Computed values

When tetragonal SrCrHO2 (space group P4/mmm) is calculated with r2SCAN meta-GGA, the B0 is 144 GPa.
Measurements on CoB (Pnma) find a density of 7.25 g/cm³ (single crystal, 291 K, specific gravity). We ran DFT (PBE) on cubic CoB (space group P2_13) and found that its theoretical density is 7.28 g cm⁻³, its energy relative to competing phases is 275 meV per atom, its E_coh is 5.76 eV per atom and its total DOS at the Fermi energy is 0.47 per eV per atom.
When monoclinic MnBO3 (space group P2_1/c) is calculated with r²SCAN+U, the theoretical density is 4.15 g cm⁻³ and the energy relative to competing phases is 9 meV per atom.
We ran DFT (PBE) on cubic Sr2Pt (space group Pa-3) and found that its theoretical density is 5.79 g cm⁻³, its energy relative to competing phases is 28 meV per atom, its E_coh is 3.56 eV per atom and its total DOS at the Fermi energy is 0.35 per eV per atom.
When orthorhombic Rb3U4O13 (space group Cmcm) is calculated with r²SCAN+U, the ΔEf is -2.96 eV per atom.
We ran r2SCAN meta-GGA on hexagonal CsHgCl3 (space group P6_3/mmc) and found that its theoretical density is 4.65 g cm⁻³, its energy relative to competing phases is 27 meV per atom and its E_coh is 2.42 eV per atom.
When double perovskite Sr2CrOsO6 (space group R-3) is calculated with r²SCAN+U, the calculated VBM–CBM gap is 1.03 eV.
We ran r2SCAN meta-GGA on triclinic Ba2LaReO6 (space group P-1) and found that its maximum local magnetic moment is 0.85 μB, its magnetic polarization J is 0.00 T, its spin polarization ratio at the Fermi energy (absolute value) is 0.0 % and its energy advantage of parallel spin alignment over the best alternative arrangement is -24 meV per magnetic atom.